DFT results

AlI4In in I4_1/a, No. 88 was studied in r2SCAN+rVV10, where its theoretical density equals 4.46 g/cm³, its energy above the convex hull of competing phases equals 33 meV atom⁻¹ and its atomisation energy per atom equals 2.70 eV per atom.

In2SeTe2 in R3m, No. 160 was studied in r2SCAN+rVV10, where its average volume per atom equals 32.2 Å3/atom.

Within DFT (r2SCAN), CaCu2LiP2 in P-3m1, No. 164 is found to have a theoretical density of 4.27 g/cm³, an atomisation energy per atom of 3.78 eV per atom and a density of states at the Fermi level of 0.43 per eV per atom.

Within a learned potential, Reuss's bound at 300 K, on a structure that the potential relaxed and DFT didn't, TlYb2 in Pnma, No. 62 is found to have a MLFF Reuss bound on the bulk modulus at room temperature of 23.3 GPa.

Within r2SCAN, averaged at 300 K, BaO6RaSn2 in P-6m2, No. 187 is found to have an average hole effective mass of 4.27 mₑ.

AgKNb2O6 in R3, No. 146 was studied in DFT (r2SCAN), where its theoretical density equals 5.60 g/cm³, its energy above the convex hull of competing phases equals 18 meV atom⁻¹ and its atomisation energy per atom equals 5.78 eV per atom.

C5ErNb4 in C2/m, No. 12 was studied in DFT (r2SCAN), where its E_f equals -0.63 eV per atom.

Within DFT (r2SCAN), orthorhombic Ho2O5Ti is found to have an average volume per atom of 13.2 Å3/atom.

beta-lithium antimonide was studied in DFT (r2SCAN), where its ion-clamped dielectric constant equals 8.70, its frequency of the softest optical mode at the Brillouin-zone center equals 164 cm^-1, its highest Γ-point phonon frequency including LO–TO splitting equals 342 cm^-1 and its average frequency ω_avg of the polar lattice vibrations equals 165 cm^-1.

N3ThW in Pm-3m, No. 221 was studied in r2SCAN+rVV10, where its average volume per atom equals 12.5 Å3/atom.

CGeMn3 in Pm-3m, No. 221 was studied in r2SCAN, from the Fermi surface, where its mean plasma frequency equals 2.77 eV.

Within DFT (r2SCAN), BaAu in Pm-3m is found to have a calculated bandgap of 0.00 eV.

Cl2NbSe2Ta in P3m1, No. 156 was studied in DFT (r2SCAN), where its largest principal effective mass of holes equals 1.89 mₑ, its splitting between the top two valence bands at the VBM equals 0.66 eV, its closest approach in energy of the next band to the lowest conduction band in the vicinity of the CBM equals 0.44 eV, its minimum splitting between the top two valence bands near the VBM equals 0.22 eV and its average in-plane hole effective mass (r2SCAN) equals 0.97 mₑ.

Within DFT (r2SCAN), CaLa2O6Sn in R-3, No. 148 is found to have a largest principal effective mass of holes of 2.11 mₑ, a splitting between the top two valence bands at the VBM of 0.43 eV, a closest approach in energy of the next band to the lowest conduction band in the vicinity of the CBM of 0.04 eV, a minimum splitting between the top two valence bands near the VBM of 0.29 eV, a splitting between the spin-up and spin-down conduction band minima of 0.00 eV and a depth of the highest opposite-spin valence state below the valence band maximum of 0.00 eV.

BaI3Tl in P4/nmm, No. 129 was studied in hybrid DFT (HSE06), where its calculated E_g (direct) equals 3.63 eV.

Within DFT (r2SCAN), NiPS in P2_13, No. 198 (remark: the magnetic order is undecided) is found to have a magnetic moment per atom of 0.18 μB/atom.